Computed values

Calculations on AuGaO2 (P4mm) with r²SCAN+D3(BJ) yield a calculated band gap of 0.00 eV.
Calculations on B12PbSn (P4/mmm) (12 GPa) with DFT (PBEsol) yield a calculated band gap of 0.85 eV.
Calculations on lithium gallium germanide (LiGaGe) (P63mc) (ε_biax = +1% in the (0001) plane) with AM05 yield a calculated band gap of 0.00 eV.
Calculations on a sheet of ZrSn2S6 (+1% biaxial strain in its plane) with HSE06@PBE yield a calculated band gap of 1.86 eV.
Calculations on titanium niobium silicide (TiNbSi2) (Cmmm) (ε_biax = -2.4% in the (001) plane) with WC yield a calculated band gap of 0.00 eV.
With hybrid DFT (HSE06), we obtain for AlTaO4 (aluminum tantalate) (P1) a calculated band gap of 5.18 eV.
With DFT (r2SCAN), we obtain for Na2MgCd (P63/mmc) a calculated band gap of 0.00 eV.
With DFT (PBEsol), we obtain for intermetallic RuPdPtNi (Pmmm) a calculated band gap of 0.00 eV.
When CdF2 (Fm-3m) at ambient pressure is measured, the band gap is 8.0 eV (approximate value). Calculations on fluorite CdF2 (Fm-3m) (at 8 GPa) with DFT (PBEsol) yield a calculated band gap of 3.10 eV.
With DFT (PBE), we obtain for CdZnSn2O6 (R3) (R3 order with 46% unlike pairs) a calculated band gap of 1.26 eV.
Calculations on CdIn2GeO6 (R3) with MS2 yield a calculated band gap of 1.23 eV.
Calculations on GeSi2O6 (C2) with HSE06@PBE yield a calculated band gap of 6.69 eV.
Calculations on Ga3NP2 (P3m1) with PBE+D3 yield a calculated band gap of 0.00 eV.
Calculations on sodium copper sulfide (NaCu3S2) (C2/m) with HSE03 yield a calculated band gap of 1.14 eV.
Calculations on strontium manganese zinc arsenide (Sr2Mn2ZnAs3) (I4mm) with DFT (PBEsol) (remark: not the ground state) yield a calculated band gap of 0.00 eV.
With HSE06@PBE, we obtain for InGa2N3 (P3m1) (+6.75% shear strain between [11-20] and [0001]) a calculated band gap of 1.31 eV.